{"compound": "clean (10-10) surface of GaN", "system": "N atom (bonded to 2 C and Ti; one of 2 alike) of intact adsorbed Ti(NMe2)4, adsorbate coverage of 1.01 per nm²", "method": "r2SCAN on r2SCAN+rVV10 geometries", "remark": "partly dissociated, with a bond stretched by over 18%", "ground-state q_Bader(N) [e]": -1.22, "Bader charge on N in the core-hole state, including the charge of the hole [e]": -1.18, "Bader electrons gained by the adsorbate upon core-hole creation (overestimates the charge transfer)": 0.27, "highest minus lowest initial-state N 1s core-level shift (CLS) among like atoms [eV]": 0.14}
{"compound": "amorphous In-Ga-Zn oxide (In:Ga:Zn = 1:3:6)", "system": "O atom (bonded to 1 In, 1 Ga and 2 Zn; 2.86 Å from the defect) at an O vacancy (charge +2; the missing O was bonded to 1 Ga and 2 Zn; nearest metals Zn at 1.8 Å, Ga at 2.4 Å, Zn at 2.5 Å, Zn at 2.7 Å and Ga at 2.8 Å)", "method": "r2SCAN meta-GGA", "remark": "not checked against measurements; a learned potential made the glass; includes a lasting rearrangement of the glass; without the cell's charged background, about 0.2 eV higher per unit of positive charge; with the core hole its sign may differ", "O 1s XPS binding energy shift (initial-state approximation) referenced to the mean of all O sites in the defect-free film [eV]": 0.56, "initial-state oxygen 1s core-electron binding energy minus that of the same atom without the defect [eV]": 0.10}